Simulation summary

[r2SCAN+rVV10] Pt2MoP7F24 [R3m, #160], (10-10) surface plane: surface energy σ = 0.12 J m-2
[r2SCAN meta-GGA] tetragonal strontium hafnate, (100) surface plane: surface energy σ = 1.38 J m-2